{"compound": "GaSb grown in a hydrogen ambient (10^−3 bar, 675 °C, anion share 0.85) with Zn at a doping level of 10^20.03 cm⁻³ and given a post-growth anneal at 400 °C", "method": "HSE (33% exact exchange) defect energies in mass action", "remark": "in holes, at the solubility limit", "log10 of the doping limit per cm³": 20.51}
{"compound": "sodium-doped SnSe with a dopant concentration of 10^20.03 cm⁻³, grown at 575 °C and anion share 1", "method": "Our DFT code (r2SCAN)", "remark": "in holes, at the solubility limit", "log10 of the doping limit per cm³": 20.51}
{"compound": "4H-SiC sample with 10^20.2 aluminum impurity atoms per cubic centimeter, grown at an anion share of 1 and a temperature of 2100 °C", "method": "VASP (PBEsol with hybrid band edges)", "remark": "in holes, at the solubility limit", "log10 of the doping limit per cm³": 17.86}
{"compound": "as-grown Ge:Ga (Ga concentration 10^19.25 cm⁻³, growth at 800 °C)", "method": "Our DFT code (r2SCAN)", "remark": "in holes, at the solubility limit", "log10 of the doping limit per cm³": 20.88}
{"compound": "ZnTe co-doped with 10^20.2 cm⁻³ P and 10^17 cm⁻³ Cl and grown at 400 °C with an anion share of 0.3", "method": "VASP (PBEsol)", "remark": "in holes, at the solubility limit", "log10 of the doping limit per cm³": 19.13}
{"compound": "beryllium-doped GaAs with a dopant concentration of 10^20 cm⁻³, grown at 900 °C and anion share 0.7", "method": "Our DFT code (r2SCAN)", "remark": "in holes, at the solubility limit", "log10 of the doping limit per cm³": 20.64}
{"compound": "GaAs, doped with 10^19.7 cm⁻³ Zn, grown at 550 °C with anion share 1", "method": "Our DFT code (r2SCAN)", "remark": "in holes, at the solubility limit", "log10 of the doping limit per cm³": 19.77}